Si(111), with one OH on each top Si atom, band of the Si-O stretch of OH bonded to Si (4 modes per cell) at the reacting site after the step O-H* + SiMe3(NMe2) → O-SiMe3* + HNMe2, 1.2 nm² cell by rev-vdW-DF2 (remark: not checked against measurements; an idealized termination; the product may have lower forms) → out-of-plane IR intensity per cell 75 km/mol
(101)-oriented alpha-cristobalite SiO₂ with 4.9 Q3 Si-OH surface sites per nm², band of the antisymmetric deformation of CH3 bonded to Al (2 modes per cell) at the reacting site after the step O-SiMe3* + AlMe2(OiPr) → O-AlMe(OiPr)* + SiMe4 (earlier: SiMe3(NMe2) binds at O-H and loses NMe2 as HNMe2), cell covering 1.6 square nanometres by r2SCAN+rVV10 (remark: not checked against measurements; the product may have lower forms) → out-of-plane IR intensity per cell 0.3 km/mol
amorphous In-Ga mixed oxide with a molar In-to-Ga ratio of 1:2, O atom (bonded to 2 Ga; 3.29 Å from the defect) at an O vacancy holding two H (charge 0; as two H on metals; the missing O was bonded to 2 In and 1 Ga; nearest metals Ga at 1.9 Å, Ga at 2.7 Å, In at 2.9 Å, Ga at 3.2 Å and In at 3.3 Å) by DFT-r2SCAN (remark: not checked against measurements; a learned potential made the glass; with the core hole its sign may differ) → initial-state O 1s core-level binding energy shift relative to the O average in the defect-free film -1.10 eV, initial-state ΔBE(O 1s) vs. the same atom without the defect -0.13 eV
a Ga vacancy near the interface of pseudomorphic In0.5Ga0.5As on InP(001), 5.2 Å into the In0.5Ga0.5As from interface 1, at a site bonded to 4 As, Fermi level at the VBM of In0.5Ga0.5As, against α-Ga by DFT-r2SCAN (remark: one site in one model; the defect moves or rebonds away from this site; not converged with the cell's size; not checked against measurements) → E^f (q = +1) 2.81 eV
Si₃Ge:Cd (P-4m2, [Cd] = 7.5×10²⁰ cm⁻³, 6.25% of Ge sites), long-range-ordered alloy, regularly spaced neutral dopants, constrained to the pristine r2SCAN cell, no SO coupling by LAK on r2SCAN geometries (remark: not checked against measurements; its carriers are neither clearly free nor bound; the valence band edge is ill-defined) → doping-induced shift of the lowest level of the split valence band edge (minority spin) -0.504 eV, spectral weight of the lowest-energy component of the split valence band maximum in the minority-spin channel 34 %, shift due to doping of the second-lowest minority-spin level arising from the splitting of the valence band maximum (VBM) 0.430 eV, host VBM character of the second-lowest VBM-derived minority-spin level 64 %
single Pt atom adsorbed on the Ru(0001) surface at a biaxial tensile strain of 1.5% by RPBE (remark: the same calculation in r2SCAN+rVV10 missed its lab check on metal adatoms) → E_ads (vs. isolated atom, negative = bound) -4.730 eV
anatase TiO₂ supercell of 16 formula units containing 4 P substituted for Ti and 1 Ti vacancy, most stable of the configurations tested, unstressed, P1 space group by r2SCAN+rVV10 (remark: not checked against measurements) → average Ti bond length 1.905 Å, shortest Ti bond length 1.764 Å, CN_eff(Ti) 5, largest deviation of Ti from its ideal lattice site 0.60 Å, average P bond length 1.535 Å, shortest P bond length 1.482 Å
LaCl3(10-10), reaction La* + 3 Cl* + 2 HNMe2(g) → La vacancy + LaCl(NMe2)2(g) + 2 HCl(g) at a top La atom (originally bonded to 8 Cl), 1.96 nm² cell by RPBE//r2SCAN+rVV10 (remark: r2SCAN+rVV10 missed its lab check on which materials etch) → energy of the overall reaction per atom removed 4.95 eV